When monoclinic CaEuCN2Cl2 (space group Cm) is calculated with DFT (r2SCAN), the N 2p PDOS per atom integrated over occupied states is 4.0, the mean energy of the filled nitrogen 2p states measured from the valence band edge is -5.96 eV, the Cl 3p PDOS per atom integrated over occupied states is 5.6 and the mean energy of the filled chlorine 3p states measured from the valence band edge is -5.75 eV. We ran r²SCAN+rVV10 on C4H6AgN3O5 (space group Pnma) and found that its Ag 4d PDOS per atom integrated over occupied states is 9.9, its mean energy of the filled silver 4d states measured from the valence band edge is -1.19 eV, its C 2p PDOS per atom integrated over occupied states is 2.3, its mean energy of the filled carbon 2p states measured from the valence band edge is -6.57 eV, its O 2p PDOS per atom integrated over occupied states is 4.6 and its mean energy of the filled oxygen 2p states measured from the valence band edge is -4.14 eV. We ran DFT (r2SCAN) on cubic ReMgBa2O6 (space group Fm-3m) and found that its Ba 5p PDOS per atom integrated over occupied states is 5.9, its normalized first moment of the occupied Ba 5p projected density of states about EF is -12.63 eV, its Re 5d PDOS per atom integrated over occupied states is 4.0, its normalized first moment of the occupied Re 5d projected density of states about EF is -6.22 eV, its O 2p PDOS per atom integrated over occupied states is 5.1 and its normalized first moment of the occupied O 2p projected density of states about EF is -4.45 eV. We ran r²SCAN+rVV10 on monoclinic PaCr2Se6 (space group C2/m) and found that its Cr 3d PDOS per atom integrated over occupied states is 4.8, its normalized first moment of the occupied Cr 3d projected density of states about EF is -1.76 eV, its Pa 6d PDOS per atom integrated over occupied states is 2.8, its Pa 5f PDOS per atom integrated over occupied states is 1.7, its normalized first moment of the occupied Pa 5f projected density of states about EF is -1.24 eV and its Se 4p PDOS per atom integrated over occupied states is 4.3.